non-crystalline SiO$_{2}$ with 4.1 surface OH groups per square nanometer, reaction O-H* + hexyne → O-(hexyne·H)* (hexyne = 3-hexyne), surface cell area 1.45 nm² / optB88-vdW//r²SCAN+rVV10 (remark: r2SCAN+rVV10 missed its lab check on barriers; one patch of a glass that a learned potential made; the slab has a lower form) / barrier height measured from the adsorbed state: 1.52 eV / transition-state energy relative to the separated reactants: 0.51 eV
Si(001)-(2×1)-Cl surface with the in-plane lattice strained +3.0% from its unstrained value, reaction SiH4(g) + Cl* → H* + SiH3Cl(g) (exchange with a surface group; the two bonds swap partners) at a surface Si atom, 2.51 nm² supercell / r²SCAN+rVV10 (remark: not checked against measurements) / ΔE‡ (from the adsorbed state): 1.47 eV / transition-state energy relative to the separated reactants: 1.35 eV / reverse barrier from the adsorbed products: 1.44 eV / overall kinetic barrier for reaction and desorption (largest cumulative climb between any state and a later one): 1.47 eV
non-crystalline Al$_{2}$O$_{3}$ with 7.2 surface OH groups per square nanometer, reaction O-H* + PH2(tBu) → O-PH2* + isobutane (PH2(tBu) = (tert-butyl)phosphine), surface cell area 1.11 nm² / rev-vdW-DF2//r²SCAN+rVV10 (remark: r2SCAN+rVV10 missed its lab check on barriers; one patch of a glass that a learned potential made; other bonds change too; the slab has a lower form) / barrier height measured from the adsorbed state: 2.82 eV / transition-state energy relative to the separated reactants: 1.96 eV
otherwise hydrogen-terminated Si(001) 2x1 surface, reaction SiH2Cl* + H* → SiH2* + HCl(g) (elimination from an adsorbed fragment; the group's Cl leaves with the other site's H) at the two atoms of one dimer (Ge-SiH2Cl and Ge-H), 2.36 nm² supercell / RPBE//r²SCAN+rVV10 (remark: not checked against measurements; a lower path may exist) / barrier height with respect to the start of the path: 2.65 eV
β-Si$_{3}$N$_{4}$(0001) surface terminated with 6.0 OH nm⁻² and 6.0 NH nm⁻², reaction AcOH → OAc* + H* (by O-H scission, opening one of the surface's Si-N bonds; AcOH = acetic acid), surface cell area 1.50 nm² / rev-vdW-DF2//r²SCAN+rVV10 (remark: r2SCAN+rVV10 missed its lab check on barriers; a higher saddle may lie on the way; a lower path may exist; the slab has a lower form) / barrier height measured from the adsorbed state: 1.77 eV / transition-state energy relative to the separated reactants: 1.04 eV